Simulation summary

Within r²SCAN with HSE06 band edges, ZnO(0001) contacted by YC2 (remark: this method failed its lab check) is found to have a Schottky barrier height for electrons of -0.20 eV and a Schottky barrier height for holes of 2.70 eV.
Within r²SCAN with hybrid band edges, WS2 monolayer covered by amorphous LuPrO3 (remark: a learned potential made the glass; this method failed its lab check; 4f levels left out) is found to have a conduction-edge offset (LuPrO3 relative to WS2) of 3.296 eV and a valence-edge offset (hole barrier) of -0.086 eV.
Within r²SCAN with HSE06 band edges, diamond(001) contacted by MgRh (remark: this method failed its lab check) is found to have a Schottky barrier height for electrons of 4.45 eV and a Schottky barrier height for holes of 0.85 eV.
Within r²SCAN+rVV10 with HSE06 band edges, I4/mmm TiAl3(112) on Cmc21 Zn2PN3(100) (remark: this method failed a lab check: a barrier's change between two metals on one substrate) is found to have a Schottky barrier height for electrons of 1.70 eV and a Schottky barrier height for holes of 2.52 eV.
Within r²SCAN+rVV10 with HSE06 band edges, Fddd TiGe2(111) on R-3m NaInS2(10-14) (remark: this method failed a lab check: a barrier's change between two metals on one substrate) is found to have a Schottky barrier height for electrons of 0.87 eV and a Schottky barrier height for holes of 1.93 eV.
Within r²SCAN with HSE06 band edges, SiGe(110) contacted by HfGe2 is found to have a Schottky barrier height for electrons of 0.77 eV and a Schottky barrier height for holes of 0.26 eV.
Within r²SCAN with HSE06 band edges, RuAl on CdTe(110) (remark: this method failed a lab check: a barrier's change between two contacts on one III–V crystal; this method failed a lab check: a barrier's change between two nitrides or other such compounds on Si or Ge) is found to have a Schottky barrier height for electrons of 0.35 eV and a Schottky barrier height for holes of 0.90 eV.
Within r²SCAN+rVV10 with HSE06 band edges, Fddd TiSi2(001) on P-1 Fe3Al2Si3(001) (remark: this method failed a lab check: a barrier's change between two metals on one substrate) is found to have a Schottky barrier height for electrons of 0.77 eV and a Schottky barrier height for holes of 0.24 eV.
an Ag(110) (Fm-3m) contact to Lu2O3(110) (Ia-3) was studied in r²SCAN+rVV10 with HSE06 band edges (remark: this method failed a lab check: a barrier's change between two metals on one substrate), where its Schottky barrier height for electrons equals 2.53 eV and its Schottky barrier height for holes equals 3.19 eV.
the Ca2N–MoSSe monolayer (S side down) interface was studied in r²SCAN+rVV10 with HSE06 band edges (remark: this method failed a lab check: a barrier's change between two contacts, against spectra), where its Schottky barrier height for electrons equals 0.428 eV and its Schottky barrier height for holes equals 1.519 eV.
Within r²SCAN with hybrid band edges, amorphous Si0.7Ca0.3O1.03N0.44 on GaN (remark: a learned potential made the glass; this method failed a lab check: barrier for electrons) is found to have a conduction-edge offset (Si0.7Ca0.3O1.03N0.44 relative to GaN) of 2.752 eV.
Within r²SCAN with hybrid band edges, GaN covered by amorphous Y0.8Hf0.2O0.97N0.42 (remark: a learned potential made the glass; this method failed a lab check: barrier for electrons) is found to have a conduction-edge offset (Y0.8Hf0.2O0.97N0.42 relative to GaN) of 1.096 eV.
Within r²SCAN+rVV10 with HSE06 band edges, the PdTe2–ZrNCl monolayer interface (remark: this method failed a lab check: a barrier's change between two contacts, against spectra) is found to have a Schottky barrier height for electrons of 0.286 eV and a Schottky barrier height for holes of 2.595 eV.
Within r²SCAN+rVV10 with HSE06 band edges, a TiSi(110) (Pnma) contact to AgCl(100) (Fm-3m) (remark: this method failed a lab check: a barrier's change between two metals on one substrate) is found to have a Schottky barrier height for electrons of 0.62 eV and a Schottky barrier height for holes of 1.74 eV.
Within r²SCAN+rVV10 with HSE06 band edges, a NiAs(10-10) (P6_3/mmc) contact to ZrO2(100) (P4_2/nmc) (remark: this method failed a lab check: a barrier's change between two metals on one substrate) is found to have a Schottky barrier height for electrons of 1.50 eV and a Schottky barrier height for holes of 4.20 eV.
the AuAl2(111)–GeS monolayer interface was studied in r²SCAN+rVV10 with HSE06 band edges (remark: the sheet didn't stay whole; this method failed a lab check: a barrier's change between two contacts, against spectra), where its Schottky barrier height for electrons equals 0.984 eV and its Schottky barrier height for holes equals 1.416 eV.
Within r²SCAN with HSE06 band edges, LaPt2 on 6H-SiC(000-1) (remark: this method failed its lab check) is found to have a Schottky barrier height for electrons of 0.60 eV and a Schottky barrier height for holes of 2.31 eV.
a Hf(10-11) (P6_3/mmc) contact to Cu2ZnSnSe4(100) (I-4) was studied in r²SCAN+rVV10 with HSE06 band edges (remark: this method failed a lab check: a barrier's change between two metals on one substrate), where its Schottky barrier height for electrons equals 0.04 eV and its Schottky barrier height for holes equals 0.73 eV.
Within r²SCAN+rVV10 with HSE06 band edges, a V(100) (Im-3m) contact to C(111) (Fd-3m) (remark: this method failed a lab check: a barrier's change between two metals on one substrate) is found to have a Schottky barrier height for electrons of 3.67 eV and a Schottky barrier height for holes of 1.63 eV.
Within r²SCAN with HSE06 band edges, 3C-SiC(110) contacted by Be4B (remark: this method failed its lab check) is found to have a Schottky barrier height for electrons of 0.62 eV and a Schottky barrier height for holes of 1.60 eV.
the NbSe2–GeS monolayer interface was studied in r²SCAN+rVV10 with HSE06 band edges (remark: this method failed a lab check: a barrier's change between two contacts, against spectra), where its Schottky barrier height for electrons equals 2.134 eV and its Schottky barrier height for holes equals 0.265 eV.
a V3Sb(111) (Pm-3n) contact to HgF2(111) (Fm-3m) was studied in r²SCAN+rVV10 with HSE06 band edges (remark: this method failed a lab check: a barrier's change between two metals on one substrate), where its Schottky barrier height for electrons equals -0.46 eV and its Schottky barrier height for holes equals 2.94 eV.
I4/mmm Y2BiO2(101) on P-3m1 MgAl2C2(0001) was studied in r²SCAN+rVV10 with HSE06 band edges (remark: this method failed a lab check: a barrier's change between two metals on one substrate), where its Schottky barrier height for electrons equals 1.42 eV and its Schottky barrier height for holes equals 1.11 eV.
Within r²SCAN+rVV10 with HSE06 band edges, Tl(0001)/YVO4(100) is found to have a Schottky barrier height for electrons of 0.25 eV.